[PET-OMAD-S (machine-learned potential)] Zr4S6TeSe, sheet: energy of mixing from Zr2S3Se and Zr2S3Te as such sheets = 0.994 meV/atom